According to the study of a defect (r2SCAN, against HSE06's band edges), beryllium substituting for aluminum in delafossite copper aluminum oxide in R-3m, no. 166 has a defect formation energy at mid-gap under the most favorable growth conditions of 0.69 eV.